DFT results

Q: What does r2SCAN+rVV10 give for AgGaTeS [Cc, #9]?
A: The formation energy is -0.43 eV/atom.

Q: What does r2SCAN+rVV10 give for Cu2MgGeTe4 [I-4]?
A: The formation energy is -0.30 eV/atom.